Calculated properties

Task: estimate the r2SCAN+rVV10 shifted to the HSE06 gap result for cesium gold selenide (CsAu3Se2) (space group P-3m1).
Answer: computed absorption edge offset above Eg 0.21 eV, E_onset (direct absorption, α = 10/μm) 3.02 eV, 589 nm absorption coefficient due to k-conserving transitions 0.00 per μm and ideal solar cell efficiency η (thickness L = 0.5 μm, direct absorption) 8.6 %

Task: estimate the r2SCAN shifted to the HSE06 gap result for Sc4O4S3 (space group Amm2).
Answer: computed absorption edge offset above Eg 0.85 eV, E_onset (direct absorption, α = 10/μm) 3.50 eV, 589 nm absorption coefficient due to k-conserving transitions 0.00 per μm and ideal solar cell efficiency η (thickness L = 0.5 μm, direct absorption) 1.7 %

Q: What does r2SCAN+rVV10 shifted to the HSE06 gap give for ordered Ga0.5Al0.5S (space group C2/c)?
A: The computed absorption edge offset above Eg is 0.67 eV, the E_onset (direct absorption, α = 10/μm) is 3.52 eV, the 589 nm absorption coefficient due to k-conserving transitions is 0.00 per μm and the ideal solar cell efficiency η (thickness L = 0.5 μm, direct absorption) is 6.3 %.

Q: What does r2SCAN+rVV10 shifted to the HSE06 gap give for RbKSn2Sb2 (space group P3m1)?
A: The computed absorption edge offset above Eg is 0.46 eV, the E_onset (direct absorption, α = 10/μm) is 1.97 eV, the 589 nm absorption coefficient due to k-conserving transitions is 21 per μm and the ideal solar cell efficiency η (thickness L = 0.5 μm, direct absorption) is 18.5 %.

Q: What does r2SCAN+rVV10 shifted to the HSE06 gap give for Mg2Te3 (space group C2/c)?
A: The computed absorption edge offset above Eg is 0.28 eV, the E_onset (direct absorption, α = 10/μm) is 2.28 eV, the 589 nm absorption coefficient due to k-conserving transitions is 0.00 per μm and the ideal solar cell efficiency η (thickness L = 0.5 μm, direct absorption) is 16.6 %.

Task: estimate the r2SCAN shifted to the HSE06 gap+SOC result for the K-Na-Au-Bi compound KNa3Au2Bi2 (space group Pm).
Answer: computed absorption edge offset above Eg 0.25 eV, E_onset (direct absorption, α = 10/μm) 0.97 eV, 589 nm absorption coefficient due to k-conserving transitions 45 per μm and ideal solar cell efficiency η (thickness L = 0.5 μm, direct absorption) 11.7 %

Q: What does r2SCAN+rVV10 shifted to the HSE06 gap give for BaCa2As2 (space group P-3m1)?
A: The computed absorption edge offset above Eg is 0.17 eV, the E_onset (direct absorption, α = 10/μm) is 2.64 eV, the 589 nm absorption coefficient due to k-conserving transitions is 0.00 per μm and the ideal solar cell efficiency η (thickness L = 0.5 μm, direct absorption) is 16.3 %.

Task: estimate the r2SCAN+U+rVV10 shifted to the HSE06 gap result for MnOCl (manganese(III) oxychloride) (space group P2_1/m).
Answer: computed absorption edge offset above Eg 0.18 eV, E_onset (direct absorption, α = 10/μm) 2.92 eV, 589 nm absorption coefficient due to k-conserving transitions 0.00 per μm and ideal solar cell efficiency η (thickness L = 0.5 μm, direct absorption) 14.1 %

Q: What does r2SCAN+U+rVV10 shifted to the HSE06 gap give for magnesium manganese bromide (MgMnBr6) (space group P-31m)?
A: The computed absorption edge offset above Eg is 0.29 eV, the E_onset (direct absorption, α = 10/μm) is 1.49 eV, the 589 nm absorption coefficient due to k-conserving transitions is 32 per μm and the ideal solar cell efficiency η (thickness L = 0.5 μm, direct absorption) is 24.5 %.

Q: What does r2SCAN+rVV10 shifted to the HSE06 gap give for thallium scandium uranium telluride (Tl2Sc2UTe6) (space group C2/m)?
A: The computed absorption edge offset above Eg is 0.18 eV, the E_onset (direct absorption, α = 10/μm) is 2.03 eV, the 589 nm absorption coefficient due to k-conserving transitions is 10 per μm and the ideal solar cell efficiency η (thickness L = 0.5 μm, direct absorption) is 27.8 %.

Task: estimate the r2SCAN+U shifted to the HSE06 gap result for titanium tantalum vanadium oxide (TiTaV2O6) (space group P1).
Answer: computed absorption edge offset above Eg 0.17 eV, E_onset (direct absorption, α = 10/μm) 2.50 eV, 589 nm absorption coefficient due to k-conserving transitions 0.00 per μm and ideal solar cell efficiency η (thickness L = 0.5 μm, direct absorption) 16.1 %

Task: estimate the r2SCAN shifted to the HSE06 gap result for lithium strontium technetium oxide (LiSr2TcO6) (space group P2_1/c).
Answer: computed absorption edge offset above Eg 0.30 eV, E_onset (direct absorption, α = 10/μm) 2.85 eV, 589 nm absorption coefficient due to k-conserving transitions 0.00 per μm and ideal solar cell efficiency η (thickness L = 0.5 μm, direct absorption) 10.5 %

Q: What does r2SCAN+rVV10 shifted to the HSE06 gap give for Tl3NpSb2Se6 (space group C2/m)?
A: The computed absorption edge offset above Eg is 0.63 eV, the E_onset (direct absorption, α = 10/μm) is 2.08 eV, the 589 nm absorption coefficient due to k-conserving transitions is 11 per μm and the ideal solar cell efficiency η (thickness L = 0.5 μm, direct absorption) is 16.4 %.

Q: What does r2SCAN+rVV10 shifted to the HSE06 gap give for CeS2I2 (space group P-1)?
A: The computed absorption edge offset above Eg is 0.16 eV, the E_onset (direct absorption, α = 10/μm) is 2.01 eV, the 589 nm absorption coefficient due to k-conserving transitions is 16 per μm and the ideal solar cell efficiency η (thickness L = 0.5 μm, direct absorption) is 24.7 %.

Task: estimate the r2SCAN+rVV10 shifted to the HSE06 gap result for K8O3Br2 (space group C2/m).
Answer: computed absorption edge offset above Eg 0.19 eV, E_onset (direct absorption, α = 10/μm) 3.61 eV, 589 nm absorption coefficient due to k-conserving transitions 0.00 per μm and ideal solar cell efficiency η (thickness L = 0.5 μm, direct absorption) 15.6 %

Q: What does r2SCAN+U shifted to the HSE06 gap give for sodium vanadium oxide (NaVO2) (space group C2/m)?
A: The computed absorption edge offset above Eg is 0.56 eV, the E_onset (direct absorption, α = 10/μm) is 3.03 eV, the 589 nm absorption coefficient due to k-conserving transitions is 0.00 per μm and the ideal solar cell efficiency η (thickness L = 0.5 μm, direct absorption) is 3.2 %.

Task: estimate the r2SCAN+rVV10 shifted to the HSE06 gap result for lithium tin selenide (Li2SnSe3) (space group Cc).
Answer: computed absorption edge offset above Eg 0.07 eV, E_onset (direct absorption, α = 10/μm) 2.98 eV, 589 nm absorption coefficient due to k-conserving transitions 0.00 per μm and ideal solar cell efficiency η (thickness L = 0.5 μm, direct absorption) 16.2 %

Q: What does r2SCAN+U shifted to the HSE06 gap give for iron indium tin oxide (Fe2InSnO6) (space group P1)?
A: The computed absorption edge offset above Eg is 1.43 eV, the E_onset (direct absorption, α = 10/μm) is 2.89 eV, the 589 nm absorption coefficient due to k-conserving transitions is 0.23 per μm and the ideal solar cell efficiency η (thickness L = 0.5 μm, direct absorption) is 7.7 %.

Q: What does r2SCAN shifted to the HSE06 gap give for sodium beryllium tin arsenide (Na2BeSnAs2) (space group P3m1)?
A: The computed absorption edge offset above Eg is 0.62 eV, the E_onset (direct absorption, α = 10/μm) is 2.31 eV, the 589 nm absorption coefficient due to k-conserving transitions is 1.7 per μm and the ideal solar cell efficiency η (thickness L = 0.5 μm, direct absorption) is 15.6 %.

Task: estimate the r2SCAN+rVV10 shifted to the HSE06 gap result for Zn2AsAt (space group I-42d).
Answer: computed absorption edge offset above Eg 0.06 eV, E_onset (direct absorption, α = 10/μm) 2.99 eV, 589 nm absorption coefficient due to k-conserving transitions 3.9 per μm and ideal solar cell efficiency η (thickness L = 0.5 μm, direct absorption) 27.4 %

Q: What does r2SCAN+rVV10 shifted to the HSE06 gap give for GeTe2 (space group I-42d)?
A: The computed absorption edge offset above Eg is 0.96 eV, the E_onset (direct absorption, α = 10/μm) is 1.83 eV, the 589 nm absorption coefficient due to k-conserving transitions is 30 per μm and the ideal solar cell efficiency η (thickness L = 0.5 μm, direct absorption) is 9.7 %.

Task: estimate the r2SCAN shifted to the HSE06 gap result for Y3CmS6 (space group P21/m).
Answer: computed absorption edge offset above Eg 0.59 eV, E_onset (direct absorption, α = 10/μm) 3.40 eV, 589 nm absorption coefficient due to k-conserving transitions 0.040 per μm and ideal solar cell efficiency η (thickness L = 0.5 μm, direct absorption) 9.7 %

Q: What does r2SCAN shifted to the HSE06 gap give for Li2PdSe2 (space group Cmc21)?
A: The computed absorption edge offset above Eg is 0.64 eV, the E_onset (direct absorption, α = 10/μm) is 2.19 eV, the 589 nm absorption coefficient due to k-conserving transitions is 4.8 per μm and the ideal solar cell efficiency η (thickness L = 0.5 μm, direct absorption) is 14.0 %.

Task: estimate the r2SCAN+rVV10 shifted to the HSE06 gap result for rubidium barium bismuth oxide (RbBa2BiO) (space group P4/mmm).
Answer: computed absorption edge offset above Eg 0.25 eV, E_onset (direct absorption, α = 10/μm) 1.90 eV, 589 nm absorption coefficient due to k-conserving transitions 15 per μm and ideal solar cell efficiency η (thickness L = 0.5 μm, direct absorption) 13.3 %